Compound & Space group & Theory & Result \\
\hline
tetragonal RhMn$_{2}$Cr & P4/mmm & DFT (r2SCAN) & unscreened plasma energy of free electrons 3.85 eV; least unscreened plasma energy over polarisations 3.38 eV; lowest plasmon 10.61 eV; sunlight absorbed by an opaque piece 46 %; daylight through a 10 nm film 26 %; width of hyperbolic range 0.00 eV \\
orthorhombic Be$_{2}$KPH$_{2}$ & Cmcm & DFT (r2SCAN) & mean Bader basin volume (K) 21.9 Å³; mean Bader basin volume (Be) 2.1 Å³; mean Bader basin volume (P) 38.5 Å³; mean Bader basin volume (H) 12.7 Å³ \\
triclinic MgFe$_{2}$P$_{2}$O$_{8}$ & P1 & r2SCAN+U & Neel temperature 14 K; mean field temperature 23 K; Curie Weiss temperature -7.5 K; magnon bandwidth 4.1 meV; fastest magnon speed 1.2 km/s; slowest magnon speed 0.36 km/s \\
trigonal RuSnBaO$_{6}$ & P$\bar{3}$1c & DFT (r2SCAN) & quadrupole coupling size (O) 4.53 MHz; highest NQR line (O) 1.31 MHz \\